Within r²SCAN, Sc$_{4}$Ga$_{3}$Sn [Imm2] is found to have a CIE L* of 73, an a* of 5, a b* value of 6 and a CIELAB chroma of 8.
monoclinic ruthenium tetraphosphide was studied in r²SCAN, where its m$_{h}$ at 38° to [001] equals 0.41 m₀, its hole effective mass along b equals 0.66 m₀ and its m* of holes at 38° from the normal to (100) equals 0.87 m₀.
Sc$_{3}$Au$_{5}$ [P4/mmm] was studied in r²SCAN, where its σ$_{abs}$/V for a small spherical nanoparticle in water at λ = 400–700 nm equals 15 μm²/μm³ and its σ$_{abs}$/V for a small spherical nanoparticle in water at λ = 700–1350 nm equals 8.3 μm²/μm³.
SrVRuAs$_{2}$ [I$\bar{4}$m2] was studied in r²SCAN, where its elastic stiffness C11 equals 117 GPa, its elastic stiffness C12 equals 54.0 GPa, its elastic stiffness C13 equals 63.7 GPa, its elastic stiffness C33 equals 96.8 GPa, its elastic stiffness C44 equals 21.5 GPa and its elastic stiffness C66 equals 34.6 GPa.
Within r2SCAN+rVV10, Sn$_{2}$Bi [Fmmm] is found to have a shortest Sn–Bi bond length of 3.11 angstrom and a d$_{NN}$(Sn–Sn) of 3.11 angstrom.
Within r2SCAN+rVV10, SrCaMnSe3 [Cmcm] (remark: elastically unstable) is found to have an elastic stiffness C11 of 92.8 GPa, an elastic stiffness C12 of 30.9 GPa, an elastic stiffness C13 of 19.4 GPa, an elastic stiffness C22 of 68.9 GPa, an elastic stiffness C23 of 17.0 GPa and an elastic stiffness C33 of 55.6 GPa.
K2NpCl7 [C2/c] was studied in r2SCAN+U, where its shortest Np–Cl bond length equals 2.53 angstrom and its shortest K–Cl bond length equals 3.11 angstrom.
Within r²SCAN, Sc3Ni2In4 [P-6] is found to have an In 5p orbital occupancy per atom of 2.4 and an indium 5p band centre (filled states only, Fermi level at zero) of -2.96 eV.
La$_{3}$AcO$_{4}$Cl$_{4}$ [Pmm2] was studied in r2SCAN shifted to the HSE06 gap, where its a-axis refractive index at 589 nm equals 1.99, its n$_{b}$(589 nm) equals 1.99 and its refractive index at 589 nm for light polarized along c equals 1.96.
Within r²SCAN, BaSr$_{2}$Al$_{5}$ [P6$_{3}$/mmc] is found to have an average QTAIM charge of Ba of 1.14 e, an average QTAIM charge of Sr of 1.24 e and an average QTAIM charge of Al of -0.72 e.
Hg$_{3}$(SeO$_{4}$)(TeO$_{3}$)$_{2}$ [P2$_{1}$] was studied in r2SCAN+rVV10, where its calculated energy gap equals 2.64 eV.
Cu$_{2}$Zn$_{6}$Al [C2/m] was studied in r²SCAN, where its EFG V$_{zz}$ (Cu) equals -1.46 ×10²¹ V/m², its Cu-site field-gradient asymmetry parameter equals 0.56, its Cu quadrupolar coupling constant C$_{Q}$ (absolute value) equals 7.75 MHz, its maximum copper nuclear quadrupole resonance (NQR) frequency equals 4.07 MHz, its EFG V$_{zz}$ (Al) equals 5.63 ×10²¹ V/m² and its Al-site field-gradient asymmetry parameter equals 0.00.
Ho$_{2}$Ru$_{3}$Ge$_{5}$ [Ibam] was studied in r²SCAN, where its elastic stiffness C11 equals 270 GPa, its elastic stiffness C12 equals 101 GPa, its elastic stiffness C13 equals 84.4 GPa, its elastic stiffness C22 equals 274 GPa, its elastic stiffness C23 equals 103 GPa and its elastic stiffness C33 equals 242 GPa.
V$_{2}$O$_{4}$(SO$_{4}$) [Pnma] was studied in r2SCAN+rVV10 shifted to the HSE06 gap, where its calculated blueshift of the absorption onset from the bandgap equals 0.60 eV, its photon energy at which the direct absorption coefficient reaches 10 μm⁻¹ equals 3.50 eV, its α$_{dir}$(589 nm) equals 0.00 per μm and its limiting efficiency of a 0.5-micrometre-thick solar cell based on the direct absorption spectrum equals 6.0 %.
Rb$_{2}$K$_{2}$CdSb$_{2}$ [R$\bar{3}$m] was studied in r2SCAN+rVV10, where its average QTAIM charge of Rb equals 0.73 e, its average QTAIM charge of K equals 0.76 e, its average QTAIM charge of Cd equals -0.19 e and its average QTAIM charge of Sb equals -1.40 e.
Experiment gives Cu3Si (phase not stated) a formation enthalpy of -13.6 kJ/mol. Within r²SCAN, tricopper silicide [C2/m] is found to have a formation energy from the elements of 0.00 eV atom⁻¹.
Sc$_{8}$GaAl$_{2}$ [Immm] was studied in r²SCAN, where its average Bader volume of Sc equals 16.0 Å3, its average Bader volume of Ga equals 36.5 Å3 and its average Bader volume of Al equals 38.2 Å3.
Within r²SCAN, AgPdIrO$_{6}$ [P$\bar{3}$1c] is found to have a calculated energy gap of 0.00 eV.
Within r²SCAN, AlIrO4 [Cmmm] is found to have a K/μ of 1.93, a longitudinal sound velocity of 7.30 km s⁻¹, a shear wave velocity of 4.04 km s⁻¹, a mean sound velocity v$_{m}$ of 4.50 km s⁻¹, a Debye characteristic temperature of 625 K and a κ$_{min}$ of 1.9 W/(m K).
Within r²SCAN, Na3POSe3 [Cmc21] is found to have an EFG V$_{zz}$ (P) of -2.49 ×10²¹ V/m², a P-site field-gradient asymmetry parameter of 0.42, an EFG V$_{zz}$ (O) of 9.17 ×10²¹ V/m², an O-site field-gradient asymmetry parameter of 0.02, an O quadrupolar coupling constant C$_{Q}$ (absolute value) of 5.68 MHz and a maximum oxygen nuclear quadrupole resonance (NQR) frequency of 1.70 MHz.
Within r²SCAN, VPd$_{9}$Sb$_{2}$ [P4/mmm] is found to have a maximum integrated spin magnetization within an atomic sphere of 1.91 μB.
ordered RhGe$_{0.5}$Si$_{0.5}$ [Pmn2$_{1}$] was studied in r²SCAN, where its formation energy from the elements equals -0.69 eV atom⁻¹.
Within r²SCAN, CuMg2InS4 [I-42m] is found to have an average Bader volume of Cu of 14.7 Å3, an average Bader volume of Mg of 6.3 Å3, an average Bader volume of In of 18.9 Å3 and an average Bader volume of S of 32.3 Å3.
Within r2SCAN+rVV10, C$_{12}$H$_{12}$Br$_{2}$CdN$_{4}$O$_{6}$ [Fdd2] is found to have a N 2p orbital occupancy per atom of 2.1, a centre of gravity of the occupied N 2p states with respect to the top of the valence band of -7.33 eV, a H 1s orbital occupancy per atom of 0.7, a centre of gravity of the occupied H 1s states with respect to the top of the valence band of -5.49 eV, a Br 4p orbital occupancy per atom of 5.6 and a centre of gravity of the occupied Br 4p states with respect to the top of the valence band of -1.18 eV.
KHfPS$_{5}$ [C2/m] was studied in r2SCAN+rVV10 shifted to the HSE06 gap, where its RI at 589 nm (8° from the c axis) equals 2.23, its index of refraction at 589 nm approximately perpendicular to the bc-plane equals 2.35 and its n$_{b}$(589 nm) equals 2.42.
Fe$_{4}$CoGa$_{2}$ [R$\bar{3}$m] was studied in r2SCAN + SOC, where its orbital magnetic moment of cobalt with spins along c equals 0.050 μB and its orbital moment μ$_{L}$ of Co for spins parallel to the a axis equals 0.080 μB.
Within r²SCAN, Cu$_{2}$AgZn$_{6}$ [C2/m] is found to have a reflectance dip wavelength of 690 nm and a reflectance R(λ$_{dip}$) of 64 %.
Within r2SCAN shifted to the HSE06 gap, Li$_{3}$Ca$_{2}$OsO$_{6}$ [C2/m] is found to have a principal refractive index at 589 nm (axis nearly normal to the ab plane) of 2.01, a real part of the refractive index at 589 nm with the electric field 9° off the a axis of 2.03 and a n$_{b}$(589 nm) of 2.06.
Within r²SCAN, KThReN4 [P21/m] is found to have a Re 5d orbital occupancy per atom of 4.2, a centre of gravity of the occupied Re 5d states with respect to the top of the valence band of -3.89 eV, a N 2p orbital occupancy per atom of 4.0 and a centre of gravity of the occupied N 2p states with respect to the top of the valence band of -1.98 eV.
TaAsO4 [C2/m] was studied in HSE06, where its calculated energy gap equals 4.71 eV.
Within r²SCAN, ZnInAl [Pm] is found to have a plasma frequency ω$_{p}$ of 6.89 eV, a root-mean-square Fermi velocity of 10.9 ×10⁵ m/s, a ρλ of 12.1 ×10⁻¹⁶ Ω m², a ħω_p,min of 5.83 eV, a maximum plasma energy ħω_p of 7.62 eV and a ρ$_{0λ}$ along the best axis of 10.1 ×10⁻¹⁶ Ω m².
Within r²SCAN, Co$_{2}$AlGe [Fm$\bar{3}$m] is found to have a shortest Co–Al bond length of 2.46 angstrom and a shortest Co–Ge bond length of 2.46 angstrom.